- rock salt zirconium nitride (Fm-3m, cubic): rev-vdW-DF2 density of states within about 0.2 eV of the Fermi energy 0.331 states/eV per atom, mean carrier speed at the Fermi energy 10.27 10⁵ m/s
- normal spinel zinc orthostannate (Fd-3m, cubic), neutral Zn_{Sn} center, supercell of 28 atoms: PBE (remark: doubtful) total magnetization of the cell 0.266 μB, maximum local spin moment 0.025 μB
- Ba2CaPbTi4O12 (I4mm, tetragonal): SevenNet-0 (machine-learned potential) enthalpy of formation -2.9 eV atom⁻¹
- AlB2-type yttrium diboride (P6/mmm, hexagonal), neutral H_{i} center, Y-rich limit, 24-atom supercell: r2SCAN defect formation energy 0.1 eV
- Ge5SiN8 (I-4, tetragonal), Sb_{Ge} center (site 2 of 2), sublattice concentration 1/10: PBEsol (remark: doubtful) total magnetization of the cell 0.422 μB, maximum local spin moment 0.188 μB
- YSc2Al2N5 (C2/m, monoclinic): PET-OMAD-S (machine-learned potential) atomic volume 11 A^3/atom
- (11-20)-oriented In2PSb surface (R3m, rhombohedral), t_film = 8.9 Å: PBE valence band maximum below the vacuum level 4.8 eV
- (11-20)-oriented MgZnTe2 surface (R3m, rhombohedral), t_film = 6.6 Å: PBE0@PBE valence band maximum below the vacuum level 6.3 eV
- WIrO4 (Cmmm): PBE density of states within about 0.2 eV of the Fermi energy 0.278 states/eV per atom, VRH shear modulus G 92.41 GPa, E_VRH 248.2 GPa
- WMo2 (Fmmm), (100) surface, 6.3 Å film: PET-OMAD-S (machine-learned potential) surface formation energy 3.8 J/m2
- (111)-oriented silicon-I surface, H-capped slab of thickness 12.6 Å: HSE06 calculated bandgap energy 1.7 eV [experiment: bulk Si (cubic, Fd-3m): band gap 1.12 eV (298 K)]
- Cd2HfSiO6 (Cm): PBEsol electron band mass 0.32 m_0
- SnO (Pmn21), sheet, 4 layers: optB86b-vdW electron affinity (EA) 3.5 eV [experiment: SnO (P4/nmm): electron affinity 3.8 eV (printed film about 4 nm thick, UPS)]
- Li5Sn2 (R-3m, rhombohedral): r2SCAN density of states within about 0.4 eV of the Fermi energy 0.153 states/eV per atom
- HgZnSeTe (R3m), (11-20) surface, 6.5 Å film: HSE06 valence band maximum below the vacuum level 5.7 eV
- ZnO (zinc oxide) (I4/mmm, tetragonal), biaxially strained by -0.8% in the (001) plane: HSE06 calculated largest gap near EF 2.648 eV, calculated energy gap between occupied and unoccupied states 2.648 eV [experiment: unstrained ZnO (adamantine, P63mc): band gap 3.3 eV (300 K)]
- WMoTe4 (Pmn2_1, orthorhombic), atomically thin sheet, 1 monolayer: LDA density of states within about 0.2 eV of the Fermi energy 0.199 states/eV per atom
- (100)-oriented RuCoAl surface (I4mm, tetragonal), t_film = 5.7 Å: PBEsol spin polarisation in the vicinity of the Fermi level -15.29 %, maximum local spin moment 1.116 μB
- (111)-oriented L12 PtNi3 surface (Pm-3m, cubic), t_film = 8.4 Å: PW91 WF 5.0 eV
- (100)-oriented θ-Al2Cu surface (I4/mcm, tetragonal), t_film = 5.9 Å: AM05 WF 4.3 eV
- WMoN2 (P3m1, trigonal), neutral v_{N} center (site 2 of 4), supercell of 32 atoms: PBE mean radial displacement of the defect's first coordination shell (positive outward) -0.020 Å, largest displacement of a host atom 0.077 Å
- YB12 (Fm-3m), (001) surface, 3.7 Å film: LDA (remark: doubtful: it includes the strain energy of another functional's geometry) surface formation energy 3.9 J/m2
- Na2Te (sodium telluride) (Fm-3m, cubic), neutral Li_{i} center, supercell of 24 atoms: SCAN (remark: doubtful) total magnetization of the cell 0.202 μB, maximum local spin moment 0.013 μB
- (010)-oriented AuAlC2N4 surface (C2/m, monoclinic), t_film = 4.8 Å: PET-OMat-S (machine-learned potential) surface formation energy 0.2 J/m2
- GaN, (110) film, about 11 Å thick, with B for the outermost Ga: PBE0@PBE electron affinity (EA) 4.2 eV
- (11-20)-oriented SnSi3 surface (R3m, rhombohedral), H-capped slab of thickness 6.1 Å: HSE06 valence band maximum below the vacuum level 5.3 eV
- (11-20)-oriented WC-type niobium nitride surface, t_film = 7.3 Å: PBE (remark: doubtful: it includes the strain energy of another functional's geometry) surface formation energy 3.0 J/m2
- rhombohedral bismuth selenide (R-3m, rhombohedral), Cl_{Se} center (3-fold site), biaxial ε∥ = -1% on (0001), 8.33% Cl: PBE+D3(BJ) lattice parameter along the a axis 4.104 Å, lattice parameter c 28.78 Å, avg. dopant–NN distance (3 neighbors) 2.902 Å, atomic volume change ΔΩ/Ω0 0.549 %
- GaAlO3 (R3c, rhombohedral), neutral v_{Ga} center, supercell of 40 atoms: PBEsol mean radial displacement of the defect's first coordination shell (positive outward) 0.151 Å, largest displacement of a host atom 0.210 Å
- (10-10)-oriented ZrSiC2 surface (P6_3mc, hexagonal), t_film = 14.2 Å: PBE (remark: doubtful: it includes the strain energy of another functional's geometry) surface formation energy 0.9 J/m2
- Mg3CdH5F3 (Amm2, orthorhombic): SevenNet-0 (machine-learned potential) enthalpy of formation -1.2 eV atom⁻¹
- (110)-oriented zinc blende indium phosphide surface (F-43m, cubic), t_film = 4.2 Å: PBEsol valence band maximum below the vacuum level 5.4 eV [experiment: ionisation energy 5.68 eV (single crystal, (110) face, photoelectric threshold)]